Simulation summary

compound	space group	case	theory	remark	result
gas-phase conversion of Pt(CH<sub>2</sub>CHCH<sub>2</sub>)<sub>2</sub> to Pt(CH<sub>2</sub>CHCH<sub>2</sub>)(CH<sub>3</sub>S) via protonolysis by CH<sub>3</sub>SH with release of CH<sub>3</sub>CHCH<sub>2</sub>	-	-	ωB97M-V//ωB97X-D3(BJ)	this method missed its lab check on transition metals' reaction enthalpies	reaction enthalpy at 298 K -1.6 kJ/mol; Gibbs energy of reaction at 100 °C and 1 bar -14.5 kJ/mol; Gibbs energy of reaction at 200 °C and 1 bar -16.8 kJ/mol; Gibbs energy of reaction at 300 °C and 1 bar -19.0 kJ/mol; Gibbs energy of reaction at 400 °C and 1 bar -20.9 kJ/mol
wurtzite GaN	P63mc	Sc on Ga's site next to interstitial Be, charge +2, atom: Be with 3 N at 1.63 to 1.68 Å and 5 Ga at 2.24 to 2.57 Å, part of the defect	DFT-r2SCAN	-	Bader charge of Be (ground state) 1.68 e